First-principles data

Within r2SCAN + T-matrix and Boltzmann transport, As-site F (F_As) in zinc-blende GaAs (q = +2, F relaxed off-site, no electron–phonon scattering) (remark: this method missed its lab check on dopants that give free carriers; the defect's scattering is probably a little low) is found to have a phonon thermal conductivity at room temperature and a defect density of 1 × 10¹⁷ cm⁻³ of 42.5 W/m·K, a phononic thermal conductivity at room temperature with 1 × 10¹⁸ defects per cubic centimeter of 41.4 W/m·K, a lattice thermal conductivity at room temperature for a defect concentration of 1 × 10¹⁹ cm⁻³ of 34.5 W/m·K, a lattice contribution to the thermal conductivity at room temperature with 1 × 10²⁰ defects per cm³ of 17.4 W/m·K and a lattice thermal conductivity κL (300 K, 1e21 defects/cm³) of 6.03 W/m·K. Within one-shot HSE06 on r2SCAN+rVV10 orbitals and geometries, a free-standing (101) slab of polar orthorhombic (Pca21) ZrO2 with 12 cation layers (polar axis [001], coverage of 3 H2O per 37 Å² on each face, with 1 H⁺ per 37 Å² shifted from the positive face to the negative face) (remark: this method missed its lab check; sensitive to the arrangement of H; the k-mesh can miss a band edge) is found to have an ionization energy from the bulk VBM at the positive polar surface of 6.27 eV and a depth of the bulk valence band maximum below the vacuum level of the negative polar face of 6.12 eV. gaseous HN3⁻ (doublet, anion of: hydrazoic acid) was studied in ωB97X-D3(BJ) (remark: the ion is at best metastable), where its minimum N-N bond length equals 1.193 Å, its largest bonded N–N distance equals 1.341 Å and its internuclear distance of the N–H bond equals 1.021 Å. Within r²SCAN, an In atom (bonded to 5 O; 2.86 Å from the defect) at interstitial H (charge +1; as a hydroxyl; nearest metals In at 2.7 Å, In at 2.8 Å, In at 2.9 Å, In at 2.9 Å and In at 3.0 Å) in amorphous In-Ga-Zn-O (In:Ga:Zn = 2:3:1) (remark: such values missed their lab check, which had only other elements; a learned potential made the glass) is found to have a ¹¹⁵In C_Q of 320 MHz and an electric-field-gradient (EFG) asymmetry η of 0.29. gaseous IrCp(cod) (name: (1,5-cyclooctadiene)(cyclopentadienyl)iridium) was studied in binary-encounter-Bethe (BEB) theory on Hartree-Fock orbitals with an ωB97M-V threshold (remark: not checked against measurements; Hartree-Fock's electronic state may differ from DFT's), where its 8 eV total electron ionisation (EI) cross-section equals 0.211 Å², its 10 eV total electron ionisation (EI) cross-section equals 0.953 Å², its 12 eV total electron ionisation (EI) cross-section equals 2.74 Å², its 15 eV total electron ionisation (EI) cross-section equals 6.44 Å², its 20 eV total electron ionisation (EI) cross-section equals 13.9 Å² and its 30 eV total electron ionisation (EI) cross-section equals 25.1 Å². Within r²SCAN, a substitutional Ru impurity (Ru_Hf) in Hf (P63/mmc, hexagonal) is found to have an atomic magnetic moment of ruthenium of 0.0 μB, a relaxation volume of -8.0 Å^3 and a minimum Ru-Hf distance of 2.62 Å. The Cu interstitial (Cu_i) in baddeleyite-type HfO2 (μ_tot(q = +1) = 0 μB, μ_tot(q = 0) = 1 μB) was studied in DD-r2SCAN (remark: one charge is never the lowest (negative U); from an extrapolated curve; such barriers missed their lab check, and real ones can be far lower), where its ΔEb for electron capture, q = +1 (classical, from potential energy curves along the configuration coordinate) equals 0.00 eV and its Marcus electron-capture barrier, q = +1 equals 0.00 eV. A C atom (in C12H31AlN3; bonded to 2 H, N and C; C-N 1.51 Å, C-C 1.51 Å; one of 2 alike) of reacted Al(NEt2)3 (turned into C12H31AlN3 (with H from the slab, on O)) on α-cristobalite SiO2(101) with 4.9 single silanols per nm² (coverage 0.61 per nm²) was studied in HSE06 ΔSCF on r2SCAN+rVV10 geometries (remark: its lab check passed, but had no case like this; other products may be lower), where its C 1s XPS peak position on a binding-energy scale zeroed at the adsorbate-free surface's vacuum level and calibrated with one measured line equals 291.69 eV. Within PBE0-D3(BJ)//ωB97X-D3(BJ), dissociative electron attachment to gas-phase WH2Cl4 yielding WH2Cl3⁻ + Cl (remark: not checked against measurements) is found to have a thermochemical threshold at 0 K of 0.52 eV. Within r2SCAN ΔSCF, a Zn atom (with a share of the trapped electrons; neighbours O at 1.91 Å; nearest metal Zn at 2.35 Å; 4.54 Å from the defect) at an O vacancy holding one H (charge -1; as H on metal; the missing O was bonded to 1 In, 2 Ga and 1 Zn; nearest metals Ga at 1.9 Å, Ga at 2.2 Å, In at 2.3 Å, Ga at 2.9 Å and Zn at 3.0 Å) in amorphous InGaZnO4 with a low mass density of 4.75 g cm⁻³ (remark: not checked against measurements; a learned potential made the glass; metals trap two of the electrons, and in HSE06 such forms are almost never as stable as charge +1; without the cell's charged background, about 0.2 eV higher per unit of positive charge) is found to have a Zn 2p core-level shift (CLS) from the mean Zn binding energy in the pristine film of 0.43 eV. a (001)-oriented TiO2/ZrO2 superlattice in the rutile structure (1 and 1 cation planes in turn, stress-free, space group Cmc21, the ideal rutile cell's axes a ≤ b, single domain at 0 K and fixed strain) was studied in GGA-PBEsol (remark: the same calculation in r2SCAN+rVV10 missed its lab check; the cell is polar, so this may be a frozen ferroelectric's response; undoped rutile TiO2 comes out much too soft), where its k value normal to the layers between fields of ±1 MV/cm equals 42.9, its polarization induced by 1 MV/cm (normal to the layers, in the stiffer sense) equals 3.57 μC/cm², its energy density stored at 1 MV/cm (normal to the layers, in the stiffer sense) equals 1.77 J/cm³, its polarization induced by 1 MV/cm (normal to the layers, in the softer sense) equals 3.85 μC/cm² and its energy density stored at 1 MV/cm (normal to the layers, in the softer sense) equals 1.95 J/cm³. Mg-site Au (Au_Mg) in periclase (MgO) (1E20 defects/cc, defect charge -1, free-carrier scattering off) was studied in HSE06 (partly with r2SCAN force constants) + T-matrix and Boltzmann transport (remark: the same calculation in r2SCAN missed its lab check on dopants that give free carriers; the defect's scattering is probably a little low), where its average phonon-defect relaxation rate 1/τ at 2 THz, force-constant change only equals 0.98 ns⁻¹, its average phonon-defect relaxation rate 1/τ at 3 THz, force-constant change only equals 4.9 ns⁻¹, its average phonon-defect relaxation rate 1/τ at 4 THz, force-constant change only equals 41 ns⁻¹, its average phonon-defect relaxation rate 1/τ at 6 THz, force-constant change only equals 74 ns⁻¹, its average phonon-defect relaxation rate 1/τ at 8 THz, force-constant change only equals 130 ns⁻¹ and its average phonon-defect relaxation rate 1/τ at 12 THz, force-constant change only equals 190 ns⁻¹. The vacancy-In pair (V_Si–In_Si) in diamond cubic Si (Fd-3m, cubic) (charge -2, spin 1/2, about C2h symmetry, nucleus: Si with 3 Si at 2.34 to 2.39 Å and 1 In at 2.83 Å, with the most spin, mean of 4 alike) was studied in PBEsol on HSE06 geometries (remark: the isotropic part lacks core polarization), where its ²⁹Si isotropic hyperfine coupling constant equals -125 MHz and its A_dip(²⁹Si) (A∥ = A_iso + 2A_dip) equals -12.1 MHz. Mg_W defect in a free-standing 2H-WSe2 monolayer was studied in HSE (remark: such sites, shapes and spins missed their lab check), where its QB(Mg) at q = -1 equals 1.66 e, its nearest-neighbor distance of the Mg atom (to Se) in the -2 charge state equals 2.60 Å and its QB(Mg) at q = -2 equals 1.66 e. Interstitial Fe in β-Si3N4 (P63/m) (charge -2, spin 1, about Cs symmetry, nucleus: Fe with 4 Si at 2.29 to 2.42 Å and 3 N at 2.37 to 2.45 Å, part of the defect and with the most spin) was studied in r2SCAN on HSE06 geometries (remark: transition-metal guests' couplings missed their lab check; the orbital term is left out, and may be large), where its isotropic hyperfine constant a of iron-57 equals 39.8 MHz and its b(⁵⁷Fe) in A∥ = a + 2b equals 1.15 MHz. The reaction HfCl4 → HfCl3* + Cl* at a full inhibitor layer of pentanenitrile (bound by BuCN → C5H8N* + ½ H2; 2.5 per nm²), less one molecule per cell, on clean (0001) surface of ruthenium (lateral cell area: 1.57 nm²) was studied in rev-vdW-DF2//r2SCAN+rVV10 (remark: not checked against measurements; other bonds change too), where its energy of the transition state with respect to the separated reactants equals -2.87 eV, its ΔE‡ (from the adsorbed state) equals 0.17 eV, its inhibitor-induced shift in transition-state energy (inhibited minus uninhibited surface, each at its best site) equals -0.55 eV and its reaction energy before product desorption, relative to the separated reactants equals -2.91 eV. gaseous Ir(O2CH)2 (name: bis(formato)iridium) was studied in ωB97M-V//ωB97X-D3(BJ), where its cation energy change on optimisation from the neutral molecule's geometry equals -0.10 eV. Within r2SCAN+rVV10, the etch step COF2(g) → COF (on 1 O and 1 Zn) + F (on 2 Zn) (COF2 breaking its C-F bond) on bare wurtzite ZnO(10-10) (1.34 nm² cell) (remark: the saddle covers only a later part of the step) is found to have a change in outward dipole moment per cell from the initial surface to the transition state of -0.31 e Å. Within r²SCAN, an O atom (bonded to 2 In and 1 Zn; to 3 In and 1 Zn without the defect; 2.69 Å from the defect) at an O vacancy (charge +2; the missing O was bonded to 1 In, 1 Ga and 2 Zn; nearest metals Ga at 1.9 Å, In at 2.4 Å, Zn at 2.4 Å, Zn at 2.9 Å and Zn at 3.0 Å) in amorphous In-Ga-Zn oxide (In:Ga:Zn = 3:1:2) (remark: not checked against measurements; a learned potential made the glass; includes a lasting rearrangement of the glass; without the cell's charged background, about 0.2 eV higher per unit of positive charge; with the core hole its sign may differ) is found to have an initial-state O 1s core-level binding energy shift relative to the O average in the defect-free film of -0.16 eV and a defect-induced initial-state shift in the O 1s binding energy of the same atom of -0.11 eV. Within rev-vdW-DF2, the Si-terminated MoSi2(10-11) slab (hexagonal bulk structure) with CH3C(CH2)N adsorbed is found to have a Bader charge on the adsorbate (net) of -1.33 e, a work function shift on adsorption at 1 adsorbate per 1.07 nm² of -0.77 eV and a highest harmonic wavenumber of the adsorbate of 3022 cm^-1. A surface O atom (bonded to Ir, and to C of the adsorbate; 0.8 Å above the adsorbate-free surface's top heavy atom) beside intact adsorbed aniline on Ir(111), with a quarter layer of O in fcc hollows (2×2) (coverage 0.98 per nm²) was studied in r2SCAN ΔSCF on r2SCAN+rVV10 geometries (remark: its lab check passed, but had no case like this; a bond of the surface opens), where its O 1s core-level binding energy (CLBE, Fermi-level reference, aligned to one measured peak) equals 529.67 eV. Within dielectric-dependent range-separated hybrid r2SCAN, In-for-Sn substitution in a freestanding monolayer of SnO is found to have a highest stable charge state of 1 e and a stable charge state, min. of -1 e. Within LAK on r2SCAN geometries, an H atom (of a hydroxyl; nearest O at 1.002 and 1.57 Å; its O has Ga at 1.90 Å (which has 4 O), Ga at 1.90 Å (4 O)) at an O vacancy holding two H (charge +2; as one H on metal and a hydroxyl; the missing O was bonded to 1 In and 2 Ga; nearest metals In at 2.0 Å, Ga at 2.2 Å, Ga at 2.2 Å, Ga at 3.2 Å and In at 3.3 Å) in amorphous indium-gallium oxide (1:1 In:Ga) (remark: such values missed their lab check, which had only other elements; a learned potential made the glass; the structure isn't a minimum in HSE06) is found to have an electric quadrupole coupling constant C_Q of the ²H nucleus of 0.187 MHz and an electric-field-gradient (EFG) asymmetry η of 0.07. Within RPBE on rescaled r2SCAN geometries, a free-standing wire, 1.72 nm across and running along [001], of CuAl2 (I4/mcm, tetragonal) (78-atom Al52Cu26 repeat unit) (remark: not checked against measurements) is found to have an excess energy with respect to bulk at 0 K of 0.248 eV per atom and a surface excess energy based on nominal area at 0 K of 1.15 J m⁻². Within scalar-relativistic ωB97M-V, a two-atom system of uncharged As and W in free space (ΔE = E_pair − ΣE_atom, lowest electronic state identified) (remark: not checked against measurements; lacks spin-orbit coupling, which matters here) is found to have an interaction energy ΔE_int at 1 Å of 186.7 eV, an interaction energy ΔE_int at 1.1 Å of 118.6 eV, an interaction energy ΔE_int at 1.2 Å of 76.22 eV, an interaction energy ΔE_int at 1.3 Å of 48.66 eV, an interaction energy ΔE_int at 1.4 Å of 30.47 eV and an interaction energy ΔE_int at 1.5 Å of 18.29 eV. gaseous SeS⁻ (doublet, anion of: selenium monosulfide) was studied in ωB97X-D3(BJ), where its zero point energy (ZPE) equals 0.031 eV and its harmonic frequency equals 497 cm^-1. Within r2SCAN+rVV10, an Y_Hf–V_O pair at the 180° domain wall lying in the (010) plane of the polar o-phase (Pca2₁) of HfO2 (wall conserving the tetragonal pattern and polar-layer registry, q = +1 complex involving a 3-coordinate O site, at (0, 0, 0) and (0.25, -0.25, 0.25) in the paraelectric parent cell, one per 53 Å² of wall) is found to have a minimum Y bond length at the lowest-energy domain-wall site of 2.14 Å, an Y Bader charge at the energetically favoured wall site of 2.24 e, a shortest bond length of Y in the energetically favored domain of 2.11 Å and a Bader partial charge of the yttrium atom in its preferred domain of 2.22 e. the gas-phase reaction RhCp(CO)2 → Rh(CO)2 + Cp was studied in RPBE//PBE0-D3(BJ) (remark: not checked against measurements), where its reaction enthalpy ΔrH at T = 298 K equals 302.3 kJ/mol. Within LDA, rock salt Al0.67Sc0.33N with Ca on 4.17% of the cation sites and O on 4.17% of the anion sites (stress-free, one quasi-random Al30Sc16Ca2N46O2 cell) (remark: the same calculation in r2SCAN+rVV10 missed its lab check) is found to have an energy difference from the wurtzite phase, E − E_wurtzite of 36.8 meV per formula unit. Within RPBE//rev-vdW-DF2, the reaction Mo((CH3)3CN)2(N(CH3)2)(NH)* → Mo((CH3)3CN)2(N(CH3)2)* + NH* on Mo/N-terminated β-Mo2N(001) (remark: the program warned about an electronic state) is found to have a forward activation barrier from the adsorbed reactant of 1.01 eV. the gas-phase dissociative electron attachment e⁻ + Rh(Me-amd)(cod) → Rh(cod) + Me-amd⁻ (Me-amd: N,N'-dimethylacetamidinato, cod: 1,5-cyclooctadiene) was studied in B2GP-PLYP-D3(BJ)//ωB97X-D3(BJ) (remark: not checked against measurements), where its thermochemical threshold at 0 K equals 2.37 eV. diffusion of the Ni vacancy along the coincidence interface of NiAl(110) with bcc Ta(110) (commensurate 2:3 supercell, rotated 0°, with Ta strained 0.1%/0.1%) was studied in GGA-PBEsol (remark: the same calculation in r2SCAN missed its lab check; an idealized interface; may depend on the cell's width), where its migration barrier along [1-10] equals 1.97 eV, its lowest activation energy for migration along the boundary minus that in the bulk equals -1.33 eV and its migration barrier in the easiest direction minus the bulk's, plus the segregation energy equals -1.31 eV.